Calculated properties

Crystal, Space group, System, Theory, Remark, Result
"initially bare Si(100), with buckled dimers (p(2×2)), after adsorbing 13.5 S per nm²", -, "removal of one surface atom as Si(g), 1.18 nm² cell", r2SCAN+rVV10, "not checked against measurements; a rebuilt layer, which a real surface needn't reach; an upper bound", "lowest-energy removal cost among the sites examined, any ligands taken off the surface 7.67 eV"
a Si vacancy near the interface of SiO2 on 4H-SiC(1-100), -, "3.8 Å into the 4H-SiC from interface 2, at a site bonded to 4 C", r2SCAN meta-GGA, one site in one model; the defect moves or rebonds away from this site; the same calculation in HSE06 missed its lab check, U_eff = E(q+1) + E(q−1) − 2E(q) at q = +1 0.67 eV; U_eff = E(q+1) + E(q−1) − 2E(q) at q = 0 0.01 eV; U_eff = E(q+1) + E(q−1) − 2E(q) at q = -1 0.49 eV
2H-aluminum nitride, -, "defect pair of a H interstitial defect and a Zn substitutional on Al, net spin 1 μB at charge +1 and 0 μB at charge 0", HSE06 hybrid DFT, such energies were too low in their lab check, "vertical PL energy, conduction band electron captured by the defect at q = +1 4.91 eV; vertical optical ionization energy, hole to the valence band, initial charge state +1 0.68 eV"
the gas-phase protolysis Rh(CH3O)Cl2 + CH3OH → Rh(CH3O)2Cl + HCl, -, -, ωB97X-D3(BJ), -, entropy change of the reaction at 298 K and 1 bar -26.2 J/(mol K); ZPE correction to ΔH_rxn -9.5 kJ mol⁻¹
monoclinic zirconium oxide, -, "vanadium substitutional on Zr, charge -1, spin 1, about C1 symmetry, nucleus: O with 1 V at 2.02 Å and 2 Zr at 2.03 to 2.13 Å, 2.02 Å from the atom with the most spin", r2SCAN on HSE06 geometries, -, CQ(¹⁷O) -1.18 MHz; Voronoi spin population of the atom 0.012 electrons
complex of hydrogen with a Si dangling bond (back-bonded to 2 Si + 1 O) in the near-interface region of HfSiO4 on Si(001), -, "0.6 Å into the Si from interface 2, the lower (001) face of Si against HfSiO4", r2SCAN meta-GGA, one site in one model; a lower structure may be missing; the same calculation in HSE06 missed its lab check, "defect passivation energy with chemical potentials set by H2 molecules (Fermi energy at Si midgap, negative if exothermic) -1.17 eV"
argutite (germanium oxide), -, "Co substitutional on Ge, charge -2, spin 3/2, about D2h symmetry, nucleus: O with 2 Ge at 1.81 Å and 1 Co at 2.01 Å, 2.01 Å from the atom with the most spin, mean of 4 alike", HSE06 hybrid DFT, -, a_iso(¹⁷O) -17.8 MHz; electron–nuclear dipolar coupling constant T for ¹⁷O (A∥ = A_iso + 2T) -2.70 MHz; CQ(¹⁷O) -7.27 MHz; η_EFG 0.80; Voronoi spin population of the atom 0.040 electrons; s-orbital spin population in the atom's PAW sphere 0.006 electrons
wurtzite-structure GaN containing 8.33 at.% magnesium and 8.33 at.% titanium relative to total cations, -, "(0001) film at +2% biaxial strain, one quasi-random Ga40Mg4Ti4N48 cell, uniform polarization reversal through the layered hexagonal structure", r2SCAN meta-GGA, not checked against measurements, "energy barrier for polarization reversal 359.7 meV per formula unit; energy of the switched state referenced to the as-built state, dopants staying on the same sites 3.0 meV per formula unit; c-axis spontaneous polarization, half the polarization change on switching 122.8 μC cm⁻²"
"SiO2(101) (α-cristobalite, 4.9 single silanols/nm²)", -, "band of the O-H stretch of weakly hydrogen-bonded OH bonded to Si (the higher in wavenumber of 2 such; 2 modes per cell) at the reacting site before the step O-HfCl3* + glycol → O-HfCl2(OCH2CH2OH)* + HCl (earlier: HfCl4 binds at O-H and loses Cl as HCl), 1.6 nm² cell", rev-vdW-DF2, such values missed their lab check in r2SCAN+rVV10, ω_harm (intensity-weighted mean) 3644 1/cm
non-crystalline In–Ga–Zn oxide with [In]:[Ga]:[Zn] = 2:1:3, -, "In atom (bonded to 6 O; 2.67 Å from the defect) at interstitial H (charge +1; as a hydroxyl; nearest metals Zn at 2.4 Å, Ga at 2.4 Å, In at 2.4 Å, Zn at 2.6 Å and In at 2.7 Å)", r2SCAN meta-GGA, "not checked against measurements; a learned potential made the glass; includes a lasting rearrangement of the glass; without the cell's charged background, about 0.2 eV higher per unit of positive charge; with the core hole its sign may differ", "In 1s binding energy shift in the initial-state approximation, relative to the In mean in the pristine film -0.06 eV; In 1s binding energy shift without final-state effects, relative to the same atom in the absence of the defect -0.26 eV"
"CO adsorbed on (110)-oriented, Al/Co-terminated CoAl after prior adsorption of 6.6 Al(CH3) per nm²", -, 0.91 nm² cell, rev-vdW-DF2, -, net Bader charge of the adsorbate -0.40 e; adsorption-induced work function change 0.07 eV; wavenumber of the stiffest harmonic adsorbate mode 1896 1/cm
silicon vacancy (V_Si) near the interface of SiO2 with (001)-oriented Si0.75Ge0.25 coherently strained to silicon, -, 0.9 Å into the Si0.75Ge0.25 from interface 1, TASK, one site in one model; shallow levels aren't counted; the defect moves or rebonds away from this site; includes a wider rearrangement of the stack, equilibrium charge state with EF = E_VBM of Si0.75Ge0.25 0.00 e; stable charge state at the CBM of Si0.75Ge0.25 -1 e
hydroxylated monoclinic HfO2(-111) with 2.3 terminal and 2.3 bridging OH/nm², -, "reaction O-Zr(NMe2)3* + H2O → O-Zr(NMe2)2(OH)* + HNMe2 (co-reactant's ligand exchange; following O-H* + Zr(NMe2)4 → O-Zr(NMe2)3* + HNMe2; the grafted Zr is bonded to two O of the surface), 1.31 nm² cell", rev-vdW-DF2//r2SCAN+rVV10, not checked against measurements, "adsorption energy before reaction (negative if bound) -1.18 eV; E(separated products) − E(separated reactants) -0.67 eV; energy of the adsorbed products relative to the separated reactants, before desorption -1.05 eV; product desorption energy 0.37 eV"
pentatitanium trisilicide, "P6_3/mcm, hexagonal", "Mg substitutional on Ti, the lowest of the inequivalent sites", PBEsol on r2SCAN geometries, not checked against measurements, solution energy of Mg relative to bulk Mg and bulk Ti 1.43 eV
germanium, "Fd-3m, cubic", "Au on Ge's site at the 30° Shockley partial, Burgers vector 1/6⟨112⟩, line along ⟨110⟩, glide plane (111), core structure: glide set, with its core atoms paired along the line, one defect per 16.1 Å of line", r2SCAN meta-GGA, -, "shortest bond length of Au at the dislocation core in the -1 charge state 2.47 Å; Löwdin charge on Au at the dislocation core in charge state -1 0.69 e; distance from the dislocation core center to the most stable site, q = -1 2.1 Å; excess Voronoi volume, in the undecorated dislocation core, of the lowest-energy site for defect charge -1 8.5 %"
individual V atom on the (110) surface of Rh, -, -, DFT (PBEsol), "the same calculation in r2SCAN+rVV10 missed its lab check on barriers; the adatom is metastable, as it's lower once it enters or rearranges the surface; a lower route may have been missed; functionals disagree on its spin", surface exchange barrier 0.308 eV
"PtSSe (S-Pt-Se upward) on SnS2, AbC AcB stacked heterobilayer", -, "sites lettered from the bottom, anions in capitals, strained to a common lattice", r2SCAN+rVV10, not checked against measurements, vertical distance between the nearest atomic planes of adjacent layers 3.008 Å; electrostatic potential difference (vacuum above minus vacuum below) 690.0 mV; rigid-layer shear (C) mode frequency 16.8 1/cm; rigid-layer LBM frequency 30.6 1/cm; sheet density of electrons donated by the lower layer to the upper layer 0.59 ×10¹² cm⁻²
bare W(110), -, "surface W atom (bonded to 10 W, and to I of the adsorbate; level with the adsorbate-free surface's top heavy atom; one of 2 alike) beside reacted HI (split into I (on W) and H (on W)), coverage 0.88 per nm²", r2SCAN on r2SCAN+rVV10 geometries, other products may be lower, "Bader charge on W in the ground state 0.04 e; W Bader charge (core-hole state, incl. hole charge) -0.54 e"
gas-phase dissociation GeCl3(OMe) → GeCl2(OMe) + Cl, -, -, CCSD(T)//ωB97X-D3(BJ), not checked against measurements, bond dissociation energy (BDE) at 0 K 3.95 eV
(0001) surface of β-Si3N4 bearing 6.0 NH2 and 6.0 NH per square nanometer, -, "band of the Si-N stretch of NH2 bonded to Hf and Si (mixed with the Si-N stretch of NH bonded to Hf and Si; symmetric Si-N stretch of N bonded to Hf and two Si; the higher in wavenumber of 2 such; 2 modes per cell) at the reacting site after the step N-H* + N-HfCl3* → (N)2HfCl2* + HCl (earlier: HfCl4 binds at N-H and loses Cl as HCl), 1.5 nm² cell", r2SCAN+rVV10, not checked against measurements; the product may have lower forms, infrared band strength per cell for out-of-plane polarisation 41 km/mol
RuH(PF3)2/RuAl(110) with mixed Al/Ru termination, -, -, rev-vdW-DF2, "some starts fell apart, so it may be short-lived", shortest Ru–Al bond length between adsorbate and surface 2.41 Å; shortest adsorbate-surface Ru-Ru bond length 2.69 Å; shortest P–Ru bond length between adsorbate and surface 2.16 Å; shortest H–Ru bond length between adsorbate and surface 1.89 Å; longest Ru-P bond length in the adsorbate 2.81 Å; longest F-P bond length in the adsorbate 1.65 Å
amorphous In-Zn mixed oxide with a molar In-to-Zn ratio of 5:1, -, "In atom (bonded to 6 O at 2.11 to 2.49 Å), defect-free, quenched sample 5", HSE06 on r2SCAN geometries, "such values missed their lab check, which had only other elements; a learned potential made the glass", indium-115 quadrupolar coupling C_Q 205 MHz
cubic gallium antimonide, -, "Zn interstitial defect, neutral, 1e20 defects/cm³", PBEsol (partly with r2SCAN force constants) + T-matrix and Boltzmann transport, "the same calculation in r2SCAN missed its lab check; from a small supercell, whose images affect the defect strongly; the host's gap nearly or wholly closes in this functional", κL at 200 K 20.7 W/mK; κL at 400 K 11.6 W/mK; κL at 600 K 7.92 W/mK
thermal ALD of copper on Cu(111) from Cu(1-dimethylamino-2-propoxide)2 with O3 as co-reactant, -, "doses: 10 Pa for 2 s then 100 Pa for 10 s, with 5 s purges, dmap: 1-dimethylamino-2-propoxide", a mean-field microkinetic model on optB88-vdW//rev-vdW-DF2 (worse than guessing on published processes), "this model missed its lab check; deposition by the precursor itself is probably false at low temperatures; the growth of metal is probably false, as such processes give oxides; the precursor already loosens a ligand as it lands; the model has no sink for the precursor's carbon, so any that stays limits growth; saturation is unsure, as dense layers rebuild the surface; unlimited, CVD-like growth from an endless supply of gas", net number of Cu atoms deposited per unit area per cycle at 200 °C 8200 atoms/nm²; net number of Cu atoms deposited per unit area per cycle at 300 °C 120000 atoms/nm²